Simulation summary

When Sr₂Ca₂Mg₂SbAsP₂ [Cm] is calculated with MACE-MPA-0 (machine-learned potential), the formation energy is -1.0 eV per atom. When SrPtTe [I41md] is calculated with DFT-r2SCAN, the formation energy is -1.2 eV per atom. When CuMo5 [Cmmm] is calculated with PET-OMat-S (machine-learned potential), the formation energy is 0.2 eV per atom. We ran DFT-r2SCAN on Ru₃Al₂Si [Cmmm] and found that its formation energy is -0.8 eV per atom. When CsNaPtH₂ [R3m] is calculated with SevenNet-l3i5 (machine-learned potential) (remark: doubtful: it relaxed to a cell whose proportions differ from the given one's by over 8%), the formation energy is -0.2 eV per atom. We ran PET-OMat-S (machine-learned potential) on Al₈NP₇ [P-4m2] and found that its formation energy is -0.6 eV per atom. When Ag₃Al₅ [P4mm] is calculated with PET-OMat-S (machine-learned potential), the formation energy is 0.0 eV per atom. We ran DFT-PBEsol on AgGa₂AsSe₂ [I-4m2] and found that its formation energy is -0.4 eV per atom. When TiMoS₂Te₂ [P3m1] is calculated with TM (remark: doubtful: it includes the strain energy of another functional's geometry), the formation energy is -0.8 eV per atom. When Cs₂Na₂HfTe₄ [C222] is calculated with r2SCAN+D3(BJ), the formation energy is -1.2 eV per atom. We ran PET-OMat-S (machine-learned potential) on Si₂GeC [Cm] and found that its formation energy is 0.3 eV per atom. We ran DFT-HSE06 on MoNiAl₂ [P4/mmm] and found that its formation energy is -0.4 eV per atom. We ran DFT (LDA) on CsNaAg2Te2 [P-3m1] (remark: doubtful: it includes the strain energy of another functional's geometry) and found that its formation energy is -0.5 eV per atom. When NbWTiC₃ [P3m1] is calculated with DFT-r2SCAN, the formation energy is -0.1 eV per atom. We ran DFT-PBEsol on CrAg₃Se₄ [P-43m] and found that its formation energy is -0.1 eV per atom. We ran PET-MAD-S 1.6 (machine-learned potential) on Cu2Ga4As2Se3S [C2] and found that its formation energy is -0.5 eV per atom. When CaLiZrIn [F-43m] is calculated with RPA@r2SCAN, the formation energy is 0.0 eV per atom. We ran SevenNet-0 (machine-learned potential) on Heusler ScPt₂In and found that its formation energy is -0.9 eV per atom. When Ba₄SbP [P4/mmm] is calculated with DFT-r2SCAN, the formation energy is -1.0 eV per atom. We ran DFT (LDA) on Mo₂SiP [Pmn2₁] (remark: doubtful: it includes the strain energy of another functional's geometry) and found that its formation energy is -0.5 eV per atom. We ran MACE-MPA-0 (machine-learned potential) on Ca₃SeTe₂ [P-3m1] and found that its formation energy is -1.8 eV per atom. When ZrNbVN₃ [P6₃22] is calculated with DFT-HSE06, the formation energy is -1.2 eV per atom. We ran HSE06+D3(BJ) on SbSe₂S₃F [P1] and found that its formation energy is -0.4 eV per atom. When BaPb3F8 [Pm-3m] is calculated with DFT-HSE06, the formation energy is -2.8 eV per atom.